Computed values

HSE06 gives Ni on Ti's site in anatase TiO2 in I41/amd (charge -1, spin 1/2, about D2d symmetry, nucleus: Ti with 6 O at 1.85 to 1.99 Å, 3.75 Å from the atom with the most spin, mean of 4 alike) (remark: hardly checked against measurements for such a metal) an isotropic hyperfine parameter a for ⁴⁷Ti of -0.75 MHz and an axial component of the ⁴⁷Ti hyperfine tensor, (A∥ − a_iso)/2 of -0.29 MHz.
DD-PBE0 on HSE06 geometries predicts that Ge on Al's site next to Ti on Al's site in wurtzite AlN in P63mc (charge +1, spin 1/2, about Cs symmetry, nucleus: Ti with 4 N at 1.95 to 2.11 Å, part of the defect and with the most spin) (remark: transition-metal guests' couplings missed their lab check; much of the isotropic part may be the PAW potential's error; the orbital term is left out, and may be large) has an isotropic hyperfine parameter a for ⁴⁷Ti of 36.5 MHz.